{"compound": "L12 ZrAl3", "space_group": "Pm-3m", "system": "on the lattice of ZrPt3", "method": "DFT (PBEsol)", "mean density of states in a window of roughly ±0.2 eV centred on EF [states/eV per atom]": 0.434, "mean Fermi velocity ⟨vF⟩ [10⁵ m/s]": 7.383}
{"compound": "WPt₂", "space_group": "Cmcm", "method": "HISS", "mean density of states in a window of roughly ±0.2 eV centred on EF [states/eV per atom]": 0.287}
{"compound": "Hf₂MoRu", "space_group": "P4/mmm", "method": "DFT (LDA)", "mean density of states in a window of roughly ±0.2 eV centred on EF [states/eV per atom]": 0.920, "mean Fermi velocity ⟨vF⟩ [10⁵ m/s]": 4.837}
{"compound": "ScO2", "space_group": "P-1", "system": "+3% uniaxial strain along [001]", "method": "DFT (PBEsol)", "mean density of states in a window of roughly ±0.2 eV centred on EF [states/eV per atom]": 0.303, "strain energy [meV/atom]": 3.879, "uniaxial stress (+ tensile, − compressive) [GPa]": 3.820}
{"compound": "ordered Cd₀.₅Zn₀.₅Au", "space_group": "P4/mmm", "method": "rMS-RPBEl", "mean density of states in a window of roughly ±0.2 eV centred on EF [states/eV per atom]": 0.235, "mean Fermi velocity ⟨vF⟩ [10⁵ m/s]": 13.63}
{"compound": "TaWGeSi₃", "space_group": "P4mm", "system": "-0.8% (100) biaxial strain", "method": "DFT (PBEsol)", "mean density of states in a window of roughly ±0.2 eV centred on EF [states/eV per atom]": 0.229, "strain energy [meV/atom]": 2.146, "average of the two in-plane principal stresses (tension taken as positive) [GPa]": -3.114}
{"compound": "LiAg₃", "space_group": "Pm3̄m", "system": "at the lattice parameters of PtAg₃", "method": "rVV10", "remark": "doubtful", "mean density of states in a window of roughly ±0.2 eV centred on EF [states/eV per atom]": 0.341, "mean Fermi velocity ⟨vF⟩ [10⁵ m/s]": 9.585}
{"compound": "Mo3HfCN3", "space_group": "P4mm", "method": "r²SCAN+SOC", "mean density of states in a window of roughly ±0.2 eV centred on EF [states/eV per atom]": 0.589}
{"compound": "TaAgNiCu", "space_group": "I4̄m2", "method": "hybrid DFT (HSE06)", "mean density of states in a window of roughly ±0.2 eV centred on EF [states/eV per atom]": 0.622, "mean Fermi velocity ⟨vF⟩ [10⁵ m/s]": 3.037}
{"compound": "In₂ZrH₆", "space_group": "P3̄m1", "method": "MS2", "remark": "doubtful", "mean density of states in a window of roughly ±0.2 eV centred on EF [states/eV per atom]": 0.193}
{"compound": "Cu₃Zn", "space_group": "I4/mmm", "method": "LDA (VWN)", "mean density of states in a window of roughly ±0.2 eV centred on EF [states/eV per atom]": 0.287, "mean Fermi velocity ⟨vF⟩ [10⁵ m/s]": 11.43}
{"compound": "Ni₂ZnSb", "space_group": "Fm3̄m", "method": "DFT (r2SCAN)", "mean density of states in a window of roughly ±0.2 eV centred on EF [states/eV per atom]": 0.341, "mean Fermi velocity ⟨vF⟩ [10⁵ m/s]": 7.319, "directionally averaged bare plasma frequency [eV]": 5.964, "ρ × λ (directional average) [10⁻¹⁶ Ω m²]": 10.41}